DFT results

low-density a-InGaZnO4 (ρ = 5.53 g/cm³), O atom (bonded to 2 In and 1 Ga; 3.97 Å from the defect) at interstitial H (charge +1; as a hydroxyl; nearest metals Ga at 2.4 Å, In at 2.7 Å, Ga at 2.8 Å, Zn at 2.9 Å and In at 3.5 Å) by r2SCAN (remark: such values missed their lab check; a learned potential made the glass) → oxygen-17 quadrupolar coupling C_Q 4.12 MHz, EFG asymmetry parameter η 0.52